Computed values

r²SCAN ΔSCF on r²SCAN+rVV10 geometries gives an N atom (bonded to 2 C and Si) of intact adsorbed SiH2(NMe2)2 on (-111)-oriented monoclinic HfO2 after surface hydroxylation (2.3 × 10¹⁴ terminal and 2.3 × 10¹⁴ bridging OH groups/cm²) (coverage 0.76 per nm²) (remark: its lab check passed, but had no case like this; a bond of the surface opens) a binding energy E_b of the nitrogen 1s level with respect to the vacuum level of the surface without adsorbates (calibrated to one measured line) of 403.29 eV.

r²SCAN+rVV10 gives the band of the Mo-Cl stretch of Cl bonded to Mo (mixed with the Mo-S stretch of SH bonded to Mo; one mode per cell) at the reacting site after the step O-MoOCl3* + H2S → O-MoOCl2(SH)* + HCl (earlier: MoOCl4 binds at O-H and loses Cl as HCl) on SiO2(101) (α-cristobalite, 4.9 single silanols/nm²) (1.6 nm² cell) (remark: the product may have lower forms; less sure, as it couples to atoms that were held) a band composition (share of the assigned motion) of 43 %.